Computed values

Compound & Space group & Case & Method & Remark & Result \\
\hline
CdZn2Se3 & P3m1 & (11-20) surface, 4.0 Å film & DFT (LDA) & - & IP 5.92 eV \\
CoPdSi$_{4}$ & P4/mmm & Fe$_{Pd}$, 1 of 4 replaced & LAK & - & D(E) averaged from about 0.4 eV below to about 0.4 eV above E$_{F}$ 0.270 states/eV per atom \\
(11$\bar{2}$0) In$_{2}$NP surface & P3m1 & slab thickness = 7.8 Å & PBE+D3(BJ) & - & computed bandgap energy 0.66 eV \\
Bi$_{2}$Te$_{3}$ (dibismuth tritelluride) & R$\bar{3}$m & Bi$_{i}$[0], biaxial ε$_{∥}$ = -2.25% on (0001), 35 atoms/cell & PBEsol+D3(BJ) & - & computed energy separation between the highest filled and lowest empty states 0.000 eV \\
Ge2SiN4 & I-42d & neutral Li interstitial, 28-atom cell, from the pure elements & r2SCAN+rVV10 & doubtful: it includes the strain energy of another functional's geometry & formation energy E$_{f}$ 2.75 eV \\
WMo3Te5Se3 & Pm & - & r2SCAN+rVV10 & - & ρ 7.729 g/cm^3; mean nearest-neighbour distance 2.614 Å; a-axis lattice constant 5.969 Å; b-axis lattice constant 3.453 Å; cell length c 14.04 Å; angle β between the conventional lattice vectors a and c 90.84 degrees \\
PbSe (lead monoselenide) & - & sheet & DFT-PBEsol & - & IP 4.43 eV \\
B2 NiMn & Pm-3m & - & DFT-PBEsol & - & D(E) averaged from about 0.2 eV below to about 0.2 eV above E$_{F}$ 0.800 states/eV per atom; spin polarization around the Fermi energy -63.23 %; maximum local spin moment 3.323 μ_B \\
YZrCl2 & - & neutral Zr vacancy in a sheet, 36-atom cell, from the pure elements & PET-OMAD-S (machine-learned potential) & - & formation energy E$_{f}$ 2.74 eV \\
SnZr$_{2}$GeO$_{8}$ & Immm & - & DFT (LDA) & doubtful: the cell and its end members may not have kept one structure & mixing energy relative to ZrSnO$_{4}$ and ZrGeO$_{4}$ in the Cmmm structure 2.670 meV per atom \\
As$_{2}$Se$_{3}$ (diarsenic triselenide) & - & As$_{Se}$[0] (site 1 of 2) in a sheet, 30-atom supercell & HSE06@PBE & - & IP 5.44 eV \\
L12 ScPd3 & Pm-3m & (111) surface, 9.1 Å film & DFT-PBEsol & - & work function 4.55 eV \\